Relaxed structures from a DFT study of Be on Al's site at the threading mixed (a+c) dislocation in AlN (P63mc)

They can include metastable forms and reference structures, such as a clean host or a free molecule. Learned potentials proposed many of the starting structures, and made any amorphous part.

The defect in the dipole's cell (Al335BeN336, charge -1), relaxed in r2SCAN:
672
Lattice="18.421 -18.8895 1.8583 18.7425 18.8895 -2.6399 0 0 9.9566" pbc="T T T"
N 16.701 11.744 -1.481
N 22.887 11.658 -1.55
Al 27.487 7.245 -1.397
N 19.823 11.7 -1.434
N 15.288 14.504 -1.384
Al 25.936 9.856 -1.266
N 18.451 14.422 -1.262
N 21.541 14.378 -1.289
Al 13.499 9.944 -1.152
Al 24.44 7.207 -1.077
Al 26.078 4.575 -1.04
Al 15.114 7.204 -0.999
Al 22.874 9.872 -1.001
Al 24.454 12.521 -1.021
N 20.366 17.099 -0.988
N 17.281 17.155 -0.99
Al 18.263 7.216 -0.885
Al 21.372 7.202 -0.91
Al 16.653 9.924 -0.947
Al 19.785 9.898 -0.896
Al 15.132 12.662 -0.945
Al 27.903 2.025 -0.81
Al 16.841 4.515 -0.795
Al 19.967 4.519 -0.767
Al 23.047 4.518 -0.84
Al 18.29 12.605 -0.805
Al 21.397 12.571 -0.829
Al 34.446 0.989 -0.693
Al 31.371 1.24 -0.749
Al 24.858 1.847 -0.676
Al 18.69 1.82 -0.573
Al 21.78 1.819 -0.598
Al 16.934 15.34 -0.622
Al 20.048 15.286 -0.589
Al 23.605 -0.88 -0.378
Al 26.681 -0.808 -0.394
N 31.922 4.726 -0.264
Al 18.873 18.011 -0.293
Al 25.468 -3.565 -0.103
Al 9.431 0.45 -0.07
Al 33.42 3.712 -0.11
N 30.379 -4.296 -0.027
N 7.089 4.411 -0.014
Al 28.652 -3.459 0.111
Al 6.535 0.773 0.052
Al 3.47 0.864 0.053
Al 27.196 -6.247 0.191
Al 13.18 -3.68 0.242
N 8.836 7.096 0.307
Al 5.42 3.533 0.386
N 28.991 4.652 0.352
Al 30.357 -6.129 0.545
N 10.372 4.266 0.484
N 27.447 7.252 0.485
N 10.409 9.912 0.462
N 8.71 -4.667 0.635
Al 8.613 3.429 0.603
N 25.899 9.881 0.619
Al 11.767 -6.372 0.715
Al 30.579 3.872 0.707
Al 7.194 6.204 0.703
N 11.967 7.112 0.657
N 7.166 -7.274 0.793
N 32.623 -1.583 0.849
N 26.066 4.556 0.841
N 24.42 7.209 0.81
N 13.522 9.942 0.766
Al 29.03 6.4 0.912
N 15.129 7.191 0.915
N 22.851 9.888 0.891
N 24.408 12.559 0.867
Al 10.254 -9.017 0.983
Al 10.267 -3.883 1.004
N 13.681 4.408 0.969
Al 10.363 6.121 1.046
N 18.272 7.209 1.019
N 21.37 7.201 0.986
N 16.663 9.926 0.961
N 19.778 9.906 1.004
N 15.15 12.675 0.964
Al 32.219 -3.396 1.07
N 27.931 1.952 1.077
N 16.86 4.494 1.114
N 19.982 4.505 1.134
N 23.054 4.506 1.053
Al 27.475 9.005 1.05
N 18.28 12.623 1.098
N 21.367 12.597 1.068
Al 8.739 -6.417 1.206
N 5.809 -4.576 1.164
N 34.474 1.033 1.22
N 31.397 1.393 1.157
N 24.875 1.821 1.223
Al 11.94 8.971 1.199
N 29.563 -0.569 1.293
N 12.501 1.608 1.335
N 15.61 1.761 1.321
N 18.709 1.8 1.33
N 21.798 1.801 1.303
Al 25.993 6.341 1.315
N 20.003 15.319 1.312
N 16.895 15.362 1.283
Al 27.649 3.743 1.395
Al 13.559 6.257 1.421
Al 24.411 8.982 1.374
Al 13.516 11.785 1.357
N 7.783 -1.97 1.499
N 20.537 -0.908 1.54
N 23.621 -0.903 1.523
N 26.686 -0.844 1.504
Al 12.164 3.437 1.547
Al 22.937 6.304 1.547
Al 15.077 9.023 1.459
Al 22.904 11.652 1.539
N 4.707 -1.837 1.599
N 11.318 -1.33 1.639
N 14.356 -0.995 1.643
N 17.448 -0.918 1.577
Al 34.235 -0.797 1.576
Al 24.632 3.631 1.643
Al 16.719 6.315 1.599
Al 19.845 6.312 1.636
Al 18.221 9.016 1.581
Al 21.332 8.99 1.553
Al 16.685 11.733 1.588
Al 19.82 11.691 1.645
N 18.831 18.05 1.607
N 22.316 -14.39 1.708
N 19.204 -14.336 1.719
Al 7.371 -3.752 1.728
N 22.356 -3.618 1.743
Al 31.321 -0.504 1.702
Al 15.328 3.582 1.723
Al 15.241 14.474 1.674
N 19.254 -3.611 1.764
N 25.489 -3.596 1.805
N 9.407 0.482 1.794
Al 18.46 3.614 1.78
Al 21.562 3.611 1.756
N 33.406 3.782 1.76
Al 18.421 14.4 1.811
Al 21.525 14.358 1.794
Al 18.804 -17.979 1.925
N 16.161 -14.257 1.875
N 20.935 -11.684 1.873
N 24.08 -11.737 1.933
N 22.555 -9.018 1.941
N 20.948 -6.313 1.885
N 24.073 -6.321 1.923
N 16.181 -3.63 1.874
N 6.545 0.814 1.942
Al 23.386 0.917 1.941
Al 26.484 0.995 1.867
Al 29.545 1.33 1.851
N 17.843 -11.635 1.974
N 19.438 -8.985 1.965
N 17.852 -6.3 1.97
Al 4.376 -3.647 1.975
N 28.672 -3.483 2.011
Al 14.13 0.834 2.017
N 3.492 0.894 1.953
Al 17.205 0.899 1.998
Al 20.294 0.907 1.981
Al 33.015 2.008 1.99
N 16.354 -8.965 2.138
N 25.698 -9.03 2.062
N 27.222 -6.266 2.101
N 13.155 -3.755 2.109
Al 17.249 17.129 2.092
Al 20.334 17.074 2.088
Al 20.72 -15.3 2.206
N 14.784 -6.334 2.194
Al 19.03 -1.799 2.217
Al 22.12 -1.799 2.191
Al 25.217 -1.762 2.199
Al 28.317 -1.633 2.196
Al 11.167 0.521 2.182
Al 17.655 -15.258 2.281
N 14.785 -11.581 2.252
Al 15.954 -1.821 2.291
Al 9.479 -1.49 2.336
Al 6.326 -1.023 2.276
Al 3.217 -0.927 2.325
N 5.445 3.568 2.294
Al 19.373 -12.58 2.449
Al 22.471 -12.619 2.424
Al 20.827 -4.503 2.386
Al 23.949 -4.495 2.408
Al 12.9 -1.966 2.402
Al 20.987 -9.901 2.516
N 13.273 -8.963 2.458
Al 19.413 -7.194 2.532
Al 22.515 -7.209 2.502
N 30.406 -6.143 2.466
Al 17.75 -4.5 2.463
N 8.627 3.431 2.493
N 30.446 3.689 2.486
Al 16.32 -12.529 2.641
Al 17.906 -9.873 2.624
Al 24.108 -9.931 2.56
Al 25.655 -7.195 2.606
N 11.716 -6.338 2.595
Al 27.126 -4.413 2.552
Al 8.179 1.588 2.649
Al 2.002 1.799 2.648
N 7.223 6.222 2.613
N 11.732 -11.587 2.679
Al 16.352 -7.193 2.701
Al 14.723 -4.547 2.662
Al 5.091 1.738 2.651
Al 27.249 -9.949 2.755
N 10.142 -3.659 2.774
Al 31.969 4.611 2.816
N 28.976 6.341 2.793
Al 14.849 -9.841 2.888
N 10.206 -8.991 2.865
Al 28.803 -7.121 2.864
N 32.151 -3.426 2.947
N 27.429 8.974 2.933
Al 13.299 -7.203 3.019
Al 7.091 4.371 3.048
N 10.419 6.121 2.969
Al 13.313 -12.457 3.056
N 8.686 -6.362 3.085
Al 11.703 -4.552 3.109
Al 30.428 -4.298 3.055
N 11.975 8.956 3.116
N 25.938 6.307 3.201
Al 11.791 -9.851 3.275
N 27.548 3.665 3.261
N 13.587 6.241 3.332
N 24.372 8.965 3.263
N 13.543 11.786 3.274
N 12.144 3.448 3.439
N 22.895 6.281 3.442
Al 8.807 7.085 3.367
N 15.095 9.018 3.37
N 21.312 8.984 3.45
N 22.887 11.658 3.429
Al 10.262 -7.248 3.457
N 34.202 -0.76 3.475
N 24.565 3.59 3.535
Al 29.148 4.577 3.488
N 16.715 6.3 3.505
N 19.82 6.295 3.537
N 18.219 9.013 3.484
Al 10.382 9.909 3.524
N 16.7 11.747 3.497
N 19.821 11.703 3.545
N 7.275 -3.667 3.595
N 31.313 -0.475 3.559
N 15.305 3.561 3.629
Al 10.421 4.295 3.571
Al 27.506 7.219 3.58
N 15.28 14.513 3.591
N 29.467 1.253 3.716
N 18.425 3.589 3.684
N 21.512 3.58 3.656
Al 11.95 7.124 3.717
Al 25.942 9.847 3.712
N 18.443 14.432 3.718
N 21.538 14.381 3.69
N 18.829 -17.948 3.83
Al 8.829 -4.627 3.752
N 23.329 0.876 3.842
N 26.415 0.94 3.769
Al 13.5 9.944 3.827
Al 7.216 -7.261 3.891
N 4.313 -3.603 3.867
N 14.103 0.8 3.913
N 17.168 0.866 3.897
N 20.247 0.873 3.882
N 33.013 2.067 3.858
Al 26.094 4.569 3.939
Al 24.447 7.203 3.902
Al 32.6 -1.604 4.001
Al 13.659 4.452 4.03
Al 15.115 7.204 3.98
Al 16.653 9.926 4.031
Al 22.876 9.871 3.977
Al 24.456 12.518 3.957
Al 15.131 12.667 4.029
N 20.352 17.104 3.992
N 17.241 17.178 3.996
N 20.741 -15.272 4.109
N 18.988 -1.832 4.117
N 22.08 -1.833 4.093
N 25.182 -1.806 4.102
N 28.284 -1.702 4.096
N 11.149 0.553 4.058
Al 23.052 4.518 4.138
Al 18.264 7.216 4.093
Al 21.374 7.202 4.068
Al 19.785 9.9 4.082
Al 21.397 12.573 4.149
N 17.668 -15.226 4.177
N 15.912 -1.86 4.188
N 9.42 -1.382 4.239
N 6.27 -0.969 4.18
N 3.166 -0.883 4.227
Al 31.331 1.343 4.211
Al 27.889 2.008 4.196
Al 16.842 4.515 4.184
Al 19.969 4.519 4.212
Al 18.288 12.611 4.173
N 19.375 -12.558 4.346
N 22.486 -12.596 4.327
Al 5.822 -4.599 4.261
N 20.796 -4.525 4.287
N 23.93 -4.52 4.315
N 12.88 -2.02 4.282
Al 34.441 0.998 4.305
Al 24.854 1.846 4.304
N 20.983 -9.892 4.416
N 19.388 -7.202 4.429
N 22.505 -7.217 4.406
N 17.707 -4.527 4.357
Al 29.638 -0.519 4.447
Al 12.501 1.673 4.405
Al 15.595 1.792 4.395
Al 18.69 1.819 4.406
Al 21.779 1.818 4.381
Al 20.045 15.289 4.39
Al 16.922 15.353 4.358
N 16.308 -12.504 4.527
N 17.886 -9.864 4.516
N 24.119 -9.926 4.468
N 25.662 -7.211 4.52
N 14.661 -4.581 4.547
N 27.12 -4.453 4.468
N 8.128 1.651 4.541
N 1.961 1.841 4.549
Al 17.336 -17.036 4.552
N 16.309 -7.206 4.59
Al 7.729 -2.045 4.597
Al 20.52 -0.889 4.617
Al 23.609 -0.88 4.601
Al 26.69 -0.807 4.582
N 5.052 1.784 4.552
N 27.276 -9.961 4.671
Al 4.674 -1.87 4.676
Al 11.286 -1.213 4.734
Al 14.342 -0.953 4.718
Al 17.433 -0.893 4.654
N 31.858 4.692 4.677
Al 18.851 18.016 4.687
Al 19.236 -14.372 4.802
Al 22.335 -14.42 4.782
N 14.809 -9.85 4.774
N 28.833 -7.146 4.782
Al 19.242 -3.593 4.843
Al 22.339 -3.599 4.817
N 13.263 -12.486 4.928
N 13.243 -7.23 4.903
N 30.383 -4.302 4.945
Al 25.47 -3.566 4.876
Al 9.431 0.45 4.909
Al 33.393 3.725 4.872
Al 16.21 -14.308 4.969
Al 20.946 -11.698 4.952
Al 24.074 -11.75 5.002
Al 19.447 -8.985 5.046
Al 22.549 -9.016 5.015
Al 20.941 -6.301 4.962
Al 24.057 -6.305 4.996
N 11.62 -4.632 4.978
Al 16.18 -3.606 4.959
Al 6.534 0.773 5.03
Al 3.469 0.864 5.033
N 7.088 4.411 4.964
Al 17.872 -11.655 5.06
Al 25.679 -9.027 5.13
Al 17.856 -6.29 5.054
Al 28.658 -3.466 5.086
N 11.744 -9.877 5.157
Al 16.376 -8.971 5.228
Al 27.196 -6.247 5.169
Al 13.179 -3.682 5.221
N 10.205 -7.28 5.337
Al 14.803 -6.318 5.288
N 29.052 4.573 5.349
N 8.836 7.096 5.285
Al 14.83 -11.623 5.352
Al 5.419 3.533 5.364
N 10.409 9.911 5.44
Al 30.357 -6.13 5.522
N 10.372 4.266 5.463
N 27.459 7.228 5.456
Al 13.314 -8.985 5.552
N 8.71 -4.671 5.613
Al 8.612 3.429 5.581
N 11.967 7.111 5.636
N 25.904 9.873 5.596
Al 11.768 -6.376 5.694
Al 7.193 6.204 5.681
N 13.522 9.94 5.744
Al 11.796 -11.632 5.786
N 7.168 -7.28 5.772
Al 30.626 3.7 5.817
N 26.084 4.541 5.819
N 24.428 7.203 5.789
N 24.41 12.556 5.844
N 32.527 -1.564 5.9
N 13.681 4.408 5.947
Al 29.043 6.347 5.875
N 15.129 7.19 5.893
N 16.665 9.924 5.939
N 22.854 9.885 5.869
N 15.154 12.668 5.939
Al 10.26 -9.026 5.964
Al 10.267 -3.887 5.982
N 31.229 1.847 6
N 23.06 4.504 6.031
Al 10.363 6.121 6.025
N 18.274 7.208 5.997
N 21.373 7.199 5.964
Al 27.481 8.987 6.023
N 19.78 9.905 5.982
N 21.369 12.595 6.046
N 5.808 -4.577 6.143
Al 32.209 -3.394 6.057
N 27.951 1.906 6.084
N 16.861 4.494 6.092
N 19.984 4.504 6.112
N 18.281 12.621 6.075
Al 8.741 -6.422 6.184
N 34.407 1.063 6.211
N 24.879 1.815 6.203
Al 11.94 8.971 6.177
N 29.683 -0.601 6.309
N 12.501 1.608 6.314
N 15.61 1.761 6.299
N 18.71 1.8 6.308
N 21.8 1.8 6.281
Al 26.004 6.329 6.292
Al 13.518 11.783 6.334
N 20.005 15.318 6.291
N 16.897 15.357 6.263
Al 27.672 3.708 6.372
Al 13.559 6.257 6.4
Al 15.078 9.022 6.437
Al 24.415 8.977 6.351
N 17.301 -16.994 6.453
N 7.781 -1.972 6.477
N 20.539 -0.908 6.518
N 23.627 -0.904 6.501
N 26.703 -0.851 6.477
Al 12.164 3.437 6.525
Al 22.941 6.302 6.524
Al 21.335 8.989 6.531
Al 22.906 11.65 6.516
N 4.703 -1.837 6.578
N 11.318 -1.33 6.617
N 14.356 -0.995 6.621
N 17.448 -0.918 6.555
Al 34.154 -0.775 6.557
Al 24.641 3.626 6.62
Al 16.72 6.314 6.578
Al 19.847 6.311 6.614
Al 18.222 9.014 6.559
Al 16.687 11.729 6.566
Al 19.822 11.689 6.623
N 18.835 18.05 6.585
N 22.315 -14.39 6.687
N 19.2 -14.336 6.698
Al 7.371 -3.754 6.706
N 19.254 -3.612 6.742
N 22.357 -3.619 6.721
Al 15.328 3.582 6.701
Al 21.565 3.61 6.734
Al 15.251 14.457 6.656
N 25.492 -3.598 6.784
Be 31.186 -0.872 6.845
N 9.406 0.482 6.772
Al 26.488 0.983 6.848
Al 29.606 1.236 6.817
Al 18.461 3.614 6.758
N 33.382 3.831 6.753
Al 18.425 14.397 6.789
Al 21.527 14.356 6.772
Al 18.803 -17.979 6.909
N 16.15 -14.258 6.854
N 20.933 -11.684 6.852
N 24.08 -11.737 6.912
N 19.437 -8.986 6.943
N 22.554 -9.018 6.919
N 17.851 -6.302 6.949
N 20.948 -6.314 6.863
N 24.073 -6.322 6.902
N 16.18 -3.631 6.852
N 6.543 0.813 6.92
N 3.485 0.894 6.932
Al 23.388 0.916 6.92
Al 32.917 2.058 6.949
N 17.839 -11.636 6.951
N 25.698 -9.03 7.041
Al 4.376 -3.647 6.953
N 28.683 -3.492 6.985
Al 14.13 0.834 6.995
Al 17.205 0.899 6.976
Al 20.295 0.907 6.959
N 16.349 -8.969 7.117
N 27.223 -6.266 7.079
N 13.154 -3.756 7.088
Al 17.255 17.127 7.059
Al 20.337 17.073 7.065
Al 20.717 -15.299 7.185
N 14.772 -11.594 7.234
N 14.782 -6.335 7.172
Al 19.031 -1.8 7.195
Al 22.123 -1.799 7.169
Al 25.226 -1.765 7.177
Al 28.338 -1.636 7.153
Al 11.166 0.521 7.16
Al 17.647 -15.256 7.261
Al 15.954 -1.822 7.269
Al 9.48 -1.493 7.314
Al 6.324 -1.023 7.255
Al 3.211 -0.927 7.304
N 5.442 3.568 7.272
Al 19.37 -12.58 7.427
Al 22.47 -12.619 7.403
N 13.268 -8.967 7.436
N 30.407 -6.146 7.445
Al 17.749 -4.501 7.441
Al 20.827 -4.503 7.364
Al 23.95 -4.496 7.386
Al 12.9 -1.966 7.38
Al 20.986 -9.901 7.494
Al 24.108 -9.931 7.538
Al 19.413 -7.195 7.511
Al 22.515 -7.209 7.48
Al 27.13 -4.412 7.531
N 8.625 3.431 7.47
Al 16.316 -12.53 7.62
Al 17.904 -9.874 7.602
Al 25.655 -7.195 7.585
N 11.715 -6.34 7.573
Al 14.722 -4.548 7.64
Al 8.177 1.588 7.627
Al 5.088 1.738 7.629
Al 1.991 1.8 7.626
N 30.434 3.836 7.608
N 7.222 6.221 7.591
N 11.727 -11.595 7.66
Al 27.249 -9.949 7.733
Al 16.35 -7.196 7.679
N 10.207 -8.996 7.843
Al 28.803 -7.123 7.842
N 10.141 -3.66 7.751
Al 31.971 4.691 7.828
N 28.946 6.397 7.757
Al 14.843 -9.849 7.865
N 32.16 -3.453 7.936
N 10.419 6.121 7.947
N 27.42 8.991 7.909
Al 13.293 -12.497 8.023
Al 13.298 -7.206 7.997
Al 30.427 -4.307 8.039
Al 7.09 4.371 8.026
N 8.687 -6.364 8.063
Al 11.703 -4.553 8.087
N 11.975 8.956 8.094
N 27.53 3.673 8.236
N 25.932 6.313 8.181
N 24.37 8.968 8.241
Al 11.789 -9.86 8.256
N 13.587 6.24 8.31
Al 8.806 7.085 8.346
N 15.095 9.017 8.348
N 13.544 11.787 8.252
Al 10.262 -7.252 8.435
N 34.213 -0.758 8.445
N 12.144 3.448 8.417
N 22.892 6.28 8.42
N 21.312 8.983 8.428
N 31.283 -0.539 8.489
N 24.558 3.588 8.513
Al 10.421 4.295 8.549
Al 29.077 4.66 8.453
N 16.714 6.3 8.483
N 19.819 6.295 8.515
N 18.219 9.012 8.462
Al 10.382 9.91 8.502
N 7.275 -3.668 8.572
N 15.305 3.561 8.608
N 21.51 3.579 8.633
Al 8.829 -4.628 8.73
N 26.426 0.94 8.748
N 29.513 1.278 8.713
N 18.424 3.589 8.662
Al 11.95 7.124 8.696
N 18.807 -17.942 8.811
N 4.314 -3.604 8.845
N 23.332 0.876 8.821
N 32.991 2.058 8.838
Al 7.218 -7.267 8.868
Al 32.617 -1.635 8.894
N 14.103 0.8 8.891
N 17.168 0.866 8.875
N 20.248 0.873 8.86
N 28.257 -1.712 9.049
N 11.149 0.553 9.036
Al 13.659 4.452 9.008
N 20.737 -15.271 9.088
N 18.988 -1.832 9.095
N 22.078 -1.833 9.07
N 25.177 -1.806 9.079
N 17.657 -15.22 9.156
Al 5.823 -4.602 9.238
N 15.913 -1.858 9.166
N 9.421 -1.383 9.217
N 6.271 -0.97 9.157
N 3.169 -0.884 9.204
N 19.375 -12.557 9.324
N 22.486 -12.596 9.306
N 17.708 -4.525 9.335
N 20.796 -4.525 9.265
N 23.93 -4.52 9.293
N 12.88 -2.019 9.259
N 20.983 -9.892 9.394
N 24.119 -9.926 9.446
N 19.389 -7.2 9.407
N 22.506 -7.217 9.384
N 27.12 -4.453 9.447
Al 29.59 -0.518 9.38
Al 12.502 1.674 9.383
Al 15.595 1.792 9.373
Al 17.305 -17.029 9.528
N 16.311 -12.492 9.507
N 17.888 -9.86 9.494
N 25.662 -7.211 9.498
N 14.662 -4.579 9.525
N 8.128 1.65 9.519
N 1.962 1.841 9.526
N 5.052 1.784 9.53
N 27.276 -9.96 9.65
N 16.311 -7.2 9.568
Al 7.73 -2.046 9.575
Al 17.433 -0.893 9.632
Al 20.519 -0.888 9.595
N 14.813 -9.832 9.75
Al 4.676 -1.871 9.654
Al 11.286 -1.213 9.711
Al 14.343 -0.952 9.696
Al 19.232 -14.371 9.779
Al 22.333 -14.42 9.76
N 28.833 -7.145 9.761
Al 19.243 -3.592 9.821
Al 22.339 -3.598 9.795
Al 16.205 -14.293 9.947
N 13.266 -12.439 9.902
Al 20.947 -11.698 9.93
N 13.243 -7.224 9.881
Al 20.942 -6.3 9.94
Al 16.18 -3.604 9.936
Al 24.073 -11.75 9.98
Al 17.876 -11.65 10.039
Al 19.449 -8.983 10.024
Al 22.549 -9.015 9.993
Al 17.858 -6.287 10.032
Al 24.057 -6.305 9.974
N 11.619 -4.628 9.956
N 11.742 -9.858 10.137
Al 25.679 -9.028 10.108
Al 16.38 -8.963 10.205
Al 14.837 -11.6 10.323
N 10.203 -7.272 10.315
Al 14.805 -6.315 10.266
Al 13.315 -8.977 10.53
Al 11.784 -11.612 10.753
N 17.3 -16.991 11.426
